| crystal | space group | system | functional | remark | result |
|---|---|---|---|---|---|
| [BF(OH)2](aq) + H2O ⇌ [BF(OH)3]⁻(aq) + H⁺(aq) | - | - | ωB97M-V/SMD//B3LYP-D4 with no outer waters and a literature proton hydration energy | this method missed its lab check; the method's mean absolute error on like measurements is 4.1 log units | pKa value at 25 °C 4.8; Δ_rG⦵(25 °C) 27.2 kJ/mol |
| IGZO (InGaZnO4) | P2/m | Mg_i defect, ordered cation arrangement, most stable configuration along its hopping path | DFT-PBEsol | not checked against measurements | lowest principal elastic dipole moment at charge +2 and E_F = E_v (positive sign: defect expands the lattice) 8.7 eV; middle eigenvalue of the elastic dipole tensor, charge state +2, E_F at the valence band maximum (positive for lattice expansion) 14.9 eV; maximum eigenvalue of the elastic dipole tensor P_ij for q = +2 and E_F = E_VBM (positive = expansive) 32.1 eV |
| Rh_5 cluster on low-cristobalite SiO2(101) with 4.9 single silanol groups per square nanometre | - | most stable structure that is 3D or stands on the surface | r2SCAN+rVV10 | may include a change of the surface itself | minimum Rh–Rh distance within the cluster 2.43 Å; shortest distance to a surface O atom 2.18 Å; Q_Bader of the cluster 0.06 e; m_s of the cluster (Hirshfeld, net) 3.0 μ_B; cluster–substrate binding energy excluding the relaxation of the detached cluster (positive = bound) 2.15 eV |
| cyclo[CH2CH2CH2CH2CH2]* → cyclo[CH2CH2CH2CH2CH]* + H* on Si-terminated IrSi(011) (b < a < c) | - | - | rev-vdW-DF2 | this method missed its lab check | E_a from the adsorbed reactant 0.94 eV; TS energy vs. gas-phase reactant 0.44 eV |
| hydrogen-passivated Si0.5Ge0.5(100)-2×1 surface (one H on each dimer atom) | - | O atom (in ClOS; bonded to S, and to Si of the surface) of reacted SOCl2 (split into ClOS (on Si) and Cl (on Ge)), areal coverage of 0.82 per square nanometer | HSE06 ΔSCF on r2SCAN+rVV10 geometries | its lab check passed, but had no case like this; one random arrangement of the alloy; other products may be lower | O 1s binding energy (referenced to the vacuum level of the adsorbate-free surface, calibrated to one measured line) 536.83 eV |
| hydroxylated β-Ga2O3(010) surface with 5.8 terminal and 5.8 bridging OH groups per nm² | - | C atom (in C6H6N; bonded to H and 2 C; one of 5 alike) of the adsorbed product of the step OH* + aniline → NHPh* + H2O, areal coverage of 0.73 per square nanometer | r2SCAN+rVV10 | the product may have lower forms | carbon–hydrogen bond length 1.09 Å; length of the shortest carbon–carbon bond 1.39 Å; maximum C–C bond length 1.41 Å; height z (z = 0 at the top heavy atom of the adsorbate-free surface) 1.4 Å |
| half-Heusler MgPtSb | - | after r2SCAN structural relaxation | DFT-PBEsol | - | ρ₀λ product (constant mean free path approximation) 11.5 ×10⁻¹⁶ Ω m² |
| aqueous cleavage of the Si-O bond of Si(OH)3-OAs(OH)2 (a cluster model of arsenic-doped oxide) by water (helped by H3PO4) | - | 3 extra explicit H2O, [etchant] = 1 M, associative pathway | B3LYP-D4/C-PCM | this method missed its lab check | free energy rise between the two structures that determine the ωB97M-V barrier (25 °C) 62.6 kJ/mol |
| clean, atomically flat fcc Al(100) | - | surface cell area 128 Å² | r2SCAN + Boltzmann transport | this method missed its lab check | drift-momentum loss fraction 1 − p on electron scattering (specular = 0) 0.075; (ρ − ρ_bulk)·d per surface of a thick film 0.85 μΩ cm nm; complement of the specularity parameter, 1 - p, before structural relaxation (0 for specular scattering) 0.071; resistivity increase due to surface scattering times film thickness, per surface, for thick films with specularity set to zero 11.31 μΩ cm nm |
| clean Cu(111) surface | - | Sn atom (in Br2Sn; bonded to 2 Br, and to 3 Cu of the surface) of reacted SnBr4 (split into Br2Sn (on Cu) and 2 × Br (on Cu)), areal coverage of 1.14 per square nanometer | RPBE ΔSCF on r2SCAN+rVV10 geometries | its lab check passed, but had no case like this; its calibration, in a metal, may not carry over; other products may be lower | binding energy of the Sn 3d5/2 photoemission line (zero at the Fermi level, calibrated using one measured line) 485.69 eV |
| fluorinated bixbyite In2O3(111), with 3.4 F per nm² | - | reaction InH3* → In vacancy + InH3(g) at a top In atom (originally bonded to 3 O and 3 F), 1.78 nm² cell | rev-vdW-DF2//r2SCAN+rVV10 | not checked against measurements; a state may be metastable | etch product desorption energy 2.42 eV |
| Ga1 Pt1 Sc1 | Pnma | relaxed using the r2SCAN functional, b the shortest axis and c the longest | HSE06 + Boltzmann transport with a constant mean free path | not checked against measurements | relative resistivity change in a transverse magnetic field (orbital effect, averaged over three axes, B times mean free path of 100 T nm) 2.4 %; relative resistivity change in a transverse magnetic field (orbital effect, averaged over three axes, B times mean free path of 1000 T nm) 50 %; ordinary (orbital) longitudinal magnetoresistance averaged over three axes at a field–mean-free-path product of 100 T nm 0.94 %; ordinary (orbital) longitudinal magnetoresistance averaged over three axes at a field–mean-free-path product of 1000 T nm 15 % |
| bare GaAs(110) | - | O atom (bonded to Mo, and to Ga of the surface; one of 2 alike) of intact adsorbed MoO2Cl2, coverage 0.74 per nm² | PBEsol ΔSCF on r2SCAN+rVV10 geometries | its lab check passed, but had no case like this; less sure, as electrons probably drifted into a level that the hole pulls down | O 1s binding energy (referenced to the vacuum level of the adsorbate-free surface, calibrated to one measured line) 536.07 eV |
| zircon-type hafnium silicate | - | Mn_Hf defect, lowest-energy configuration for each charge state | hybrid DFT (HSE06) | not checked against measurements | V_rel (q = 0) -6.1 Å3 |
| gas-phase dissociation SiMe2(iBu)⁺ → SiMe2⁺ + iBu | - | - | ωB97M-V//ωB97X-D3(BJ) | not checked against measurements | reaction energy for dissociation at 0 K 4.42 eV |
| the gas-phase dissociative ionization e⁻ + CoF4 → CoF3 + F⁺ + 2 e⁻ | - | - | ωB97M-V//ωB97X-D3(BJ) | not checked against measurements | thermodynamic threshold energy at 0 K 18.94 eV |
| a Ge dangling bond (backed by three Ge) near the interface of GeO2 on Ge(001) | - | 0.9 Å into the Ge from interface 1, total charge 0, reaction: Ge-H + HF → Ge-F + H2 | HISS | one path at one site in one model; may include a change elsewhere in the stack; not checked against measurements | forward reaction barrier 1.88 eV; reverse energy barrier 1.59 eV; ΔE_rxn 0.29 eV |
| Cu2O(100) with 5.6 bridging OH per nm² (a model of copper's native oxide) | - | reaction [C6H6N]* + HfCl4 → Cl* + [C6H6N]HfCl3 at a full inhibitor layer of aniline (bound by aniline + OH* → C6H6N* + H2O; 4.2 per nm²), 1.43 nm² cell, gas at 10 Pa | transition-state theory on rev-vdW-DF2//r2SCAN+rVV10 | not checked against measurements; from a constrained structure, not a true saddle; in the adsorbed product the ligand only bridges to the surface; with estimated vibrations | log k_b (base 10, backward reaction, s⁻¹) at 250 °C 7.7 |
| (110)-oriented silicon with hydrogen surface termination outside the reaction site | - | band of the rock of SiH2 bonded to Cl and Ge (one mode per cell) at the reacting site before the step SiH2Cl* → SiH* + HCl(g) (at two bonded surface atoms (Ge-SiH2Cl and Ge-H)), cell area 1.3 nm² | r2SCAN+rVV10 | - | harmonic vibrational frequency 490 cm⁻¹; harmonic vibrational frequency upon H-to-D isotopic substitution 371 cm⁻¹ |
| clean Ru(0001) surface | - | tetraisopropoxohafnium adsorbed on a full inhibitor layer of aniline (bound by aniline → C6H6N* + ½ H2; 1.9 per nm²), cell footprint 1.57 nm², gas pressure set to 10 Pa | transition-state theory on rev-vdW-DF2//r2SCAN+rVV10 | not checked against measurements; with estimated vibrations | base-10 logarithm of the equilibrium fractional coverage of the intact adsorbate at 250 °C, without reactions -1.0 |
| vitreous Si2N2O | - | reaction Si-O + H2 → Si-H + H-O of one molecule with one Si-O bond, attack at the Si of one SiO1N3 unit, 1.64 Å bond picked for low saddle-point energy, leaving O shared by 2 Si with a bridging angle of 115° | transition-state theory on r2SCAN+rVV10 | not checked against measurements; a learned potential made the glass; the attacked bond doesn't fully break; no tunnelling or back reaction | pre-exponential factor including the ZPE term at 25 °C (log10 of the value in s⁻¹) 12.3; log10 rate coefficient (s⁻¹, molecule already at the bond, 400 °C) -0.3; log₁₀ of the pseudo-first-order rate constant per bond in s⁻¹, in equilibrium with gas at 1 bar and 400 °C -6.5; pre-exponential factor including the ZPE term at 400 °C (log10 of the value in s⁻¹) 12.2; log10 rate coefficient (s⁻¹, molecule already at the bond, 900 °C) 4.8; log₁₀ of the pseudo-first-order rate constant per bond in s⁻¹, in equilibrium with gas at 1 bar and 900 °C -1.0 |
| cobalt (Co) | P63/mmc | brittle cleavage along a (0001) sheet of V solutes occupying Co lattice sites, 4.78 V atoms/nm² (1 per 4 primitive surface cells), charge-neutral supercell, cleaved between atomic layers 1.98 Å apart | r2SCAN on rescaled PBEsol geometries | not checked against measurements | relaxed work of separation W_sep (both surfaces combined) 4.40 J m-2 |
| single In-for-Ni substitution (site depth 4.4 Å) in Ni-terminated δ-Ni2Si(100) | - | b < a < c setting | r2SCAN+rVV10 on rescaled rev-vdW-DF2 geometries | the same calculation in rev-vdW-DF2 missed its lab check on pure metals; the clean slab may be magnetic | energy to replace one nickel atom with indium, referred to gaseous InH3 less 3/2 H2 and to ferromagnetic solid nickel 0.64 eV |
| [1-10]-axis Σ3 (77-2)/(1 1 10) asymmetric tilt CSL boundary in Nb (bcc) | - | - | DFT (r2SCAN) | - | largest cavity radius, center to nearest nucleus 2.06 Å |